Simulation summary

With r²SCAN, we obtain for K2Al2Se3Te in C2, no. 5 a mean distance from the K site to its 4 nearest neighbours of 3.320 Å.
With HSE06, we obtain for K2HgSiSSe3 in Cm, no. 8 a mean distance from the K site to its 4 nearest neighbours of 3.242 Å.